Calculated properties

r²SCAN predicts that tetragonal YMn2C2 in No. 139 (spins ferromagnetic) (remark: doubtful: it relaxed to a cell whose proportions differ from the given one's by over 8%) has a formation energy of -0.22 eV/atom.
SOGGA predicts that orthorhombic Pb5Sn2S7 in No. 71 (remark: doubtful: it includes the strain energy of another functional's geometry) has a formation energy of -0.49 eV/atom.